Compound & Space group & System & Method & Remark & Result \\
\hline
diamond cubic Si & - & Se on a lattice site, charge-state-specific ground-state geometry & DFT-HSE06 & - & diagonal component of the isotropic elastic dipole tensor, P$_{11}$ = P$_{22}$ = P$_{33}$ (charge state 0, positive for lattice expansion) 2.4 eV \\
InGaZnO$_{4}$ with an amorphous structure & - & O atom (neighbours Ga at 1.95 Å (which has 5 O), Zn at 2.01 Å (5 O), Zn at 2.06 Å (3 O), Zn at 2.07 Å (4 O), In at 2.42 Å (6 O); 2.46 Å from the defect) at an O vacancy holding two H (charge +1; as two H on metals; the missing O was bonded to 1 Ga and 3 Zn; nearest metals Zn at 1.8 Å, Zn at 1.9 Å, Zn at 2.6 Å, Ga at 3.1 Å and In at 3.4 Å) & LAK on r²SCAN geometries & a learned potential made the glass; the structure isn't a minimum in HSE06; this form is never the stable one in HSE06 & isotropic component of the ¹⁷O hyperfine tensor -37.3 MHz; principal ¹⁷O hyperfine coupling constant of smallest magnitude -17.1 MHz; ¹⁷O hyperfine principal value (intermediate in magnitude) -17.5 MHz; oxygen-17 principal hyperfine parameter A of largest magnitude -77.2 MHz \\
non-crystalline In–Ga–Zn oxide with [In]:[Ga]:[Zn] = 1:2:1 & - & O atom (bonded to 2 In, 1 Ga and 1 Zn; 3.48 Å from the defect) at interstitial H (charge +1; as a hydroxyl; nearest metals Zn at 2.3 Å, Ga at 2.5 Å, In at 2.7 Å, Zn at 2.8 Å and Ga at 3.0 Å) & DFT-r2SCAN & such values missed their lab check; a learned potential made the glass; includes a lasting rearrangement of the glass & ¹⁷O C_Q 1.32 MHz; quadrupole asymmetry parameter η 0.77 \\
m-HfO$_{2}$ & - & Mg substitutional on Hf, defect charge of -2 & DFT-HSE06 & - & d(Mg–O) to the closest O atom 2.01 Å; radial force constant of the shortest Mg–O pair 3.3 eV/Å²; interatomic distance r_Mg–O (2nd nearest O) 2.07 Å; bond-stretching force constant between magnesium and its 2nd closest oxygen atom 1.7 eV/Å²; 3rd shortest Mg–O interatomic distance 2.13 Å; Mg–O stretching force constant for the 3rd nearest O atom 0.7 eV/Å² \\
antiparallel bilayer of PtSe2 on ZrS2 midway between AbC AcB and AbC BaC stacking & - & stacking listed bottom to top, anions in uppercase, layers strained to a common in-plane lattice constant & rev-vdW-DF2 & not checked against measurements & electrostatic potential jump from the vacuum below to the vacuum above 29.3 mV \\
a free-standing (001) film of 6 cation layers cut from polar orthorhombic (Pca21) ZrO2 & - & polar axis c, 1×2 cell, with 1 × (OH⁻ added on the positive face and H⁺ added on the negative face) per 53 Å² cell & r²SCAN+rVV10 & not checked against measurements & eff. coordination no., cation layer 1 from the positive-polarization side 5.2; eff. coordination no., cation layer 2 from the positive-polarization side 6.8; eff. coordination no., cation layer 3 from the positive-polarization side 6.4; eff. coordination no., cation layer 4 from the positive-polarization side 6.7; eff. coordination no., cation layer 5 from the positive-polarization side 6.6; eff. coordination no., cation layer 6 from the positive-polarization side 5.3 \\
hexagonal La2O3 & P-3m1 & Zn on La's site & DD-RSH-CAM & r2SCAN misplaces the host's 4f levels; the host's gap may be too wide; this method missed its lab check & transition level ε(+/−) measured from the VBM 2.10 eV; transition level ε(+/−) measured down from the CBM 4.18 eV; transition level ε(−/3−) measured from the VBM 5.36 eV; transition level ε(−/3−) measured down from the CBM 0.93 eV \\
one Pt atom on free-standing pristine monolayer GaS & - & - & RPBE on r²SCAN+rVV10 geometries & not checked against measurements; a trap on the path costs more to leave & energy barrier for passing through the monolayer from the landing site 0.94 eV \\
clean tungsten (110) surface & - & MoCl5 adsorbed on a full inhibitor layer of (dimethylamino)trimethylsilane (bound by SiMe3(NMe2) → SiC5H14N* + ½ H2; 2.0 per nm²), less one molecule per cell,, 1.48 nm² supercell & rev-vdW-DF2//r²SCAN+rVV10 & not checked against measurements & adsorption energy for molecular (undissociated) adsorption, negative if favorable -6.79 eV \\
CaZn5 & P6/mmm & r2SCAN structure & LAK + Boltzmann transport with a constant relaxation time & the same calculation in r2SCAN missed its lab check on Hall coefficients for a constant mean free path & ordinary R$_{H}$ at 295 K (H ∥ a, low-field limit, negative if electron-like) 0.807 ×10⁻¹⁰ m³/C; R$_{H}$ (ordinary, B → 0, B ∥ c, T = 295 K, negative if electron-like) 1.28 ×10⁻¹⁰ m³/C; directionally averaged low-field Hall coefficient R$_{0}$ at T = 295 K 0.964 ×10⁻¹⁰ m³/C \\
Pt$_{3}$Y$_{5}$ & P6$_{3}$/mcm & DFT-r2SCAN optimised crystal structure & r²SCAN+SOC + Boltzmann transport with a constant mean free path & not checked against measurements & orbital magnetoresistance with the field perpendicular to the current (three-axis average, field × mean free path = 100 T nm) 2.0 %; orbital magnetoresistance with the field perpendicular to the current (three-axis average, field × mean free path = 1000 T nm) 53 %; orbital Δρ/ρ (B ∥ I, three-axis average, Bℓ = 100 T nm) 0.90 %; orbital Δρ/ρ (B ∥ I, three-axis average, Bℓ = 1000 T nm) 20 % \\
amorphous-phase Ta$_{3}$N$_{5}$ & - & reaction Ta-N + H2O → Ta-OH + H-N of one molecule with one Ta-N bond, at one 1.93 Å bond picked for a low transition state and for a low product, with the attacked Ta bonded to 6 N, and the leaving N to 2 Ta at an angle of 145° to the bond, with the molecule beside it, before it reacts & r²SCAN+rVV10 & a learned potential made the glass; other bonds change too & net Bader charge of the tantalum atom under attack 2.61 e; QTAIM charge of the leaving N atom -1.38 e; Bader charge of the molecule-derived O -1.33 e; transferred-H Bader charge 0.65 e \\
α-Ge & - & Cr on a lattice site, spin state with total moment 3 μB for defect charge -1 and 4 μB for defect charge -2 & DD-r²SCAN & the carrier changes its orbital on the way; one charge would lose its carrier to a band; this level is far from its measurements; such barriers missed their lab check, and real ones can be far lower & Marcus electron-capture barrier, q = -1 0.08 eV; ΔE$_{b}$ for h⁺ capture (Marcus), initial charge state -2 1.37 eV \\
Al–ligand bond cleavage in Al(N(CH$_{3}$)$_{2}$)I2* yielding AlI$_{2}$* + N(CH$_{3}$)$_{2}$* on the Al-terminated γ-TiAl (110) facet & - & - & rev-vdW-DF2 & - & length of the breaking Al-N bond in the transition state 3.29 Å; magnitude of the imaginary frequency at the transition state in the rigid-slab approximation 75 cm⁻¹; net charge on the adsorbate at the saddle point (Bader partitioning) -1.49 e; ZPE correction to the forward barrier -0.05 eV \\
Ruddlesden–Popper (RP) compound Ba$_{2}$TiO$_{4}$ & - & (001) film at +2% biaxial strain, space group Cmcm, the ideal Ruddlesden-Popper cell's axes a ≤ b & DFT-PBEsol & the same calculation in PBEsol on the r2SCAN+rVV10 structure missed its lab check & ε$_{∞}$ along a 4.97; ion-clamped dielectric constant along b 4.97; optical permittivity ε$_{∞}$ along c 5.00 \\
electron ionization of gaseous CoH(CO)$_{2}$ with neutral loss of CoH(CO) to leave CO⁺ and 2 free electrons & - & - & CCSD(T)//ωB97X-D3(BJ) & not checked against measurements & thermodynamic threshold (T = 0 K) 14.97 eV \\